Computed values

crystal; space group; method; calculated smallest direct gap [eV]; expt.
LiGaO2; Cmmm; PBEsol+D3(BJ); 2.692; LiGaO2 (Pna21): band gap 5.2 eV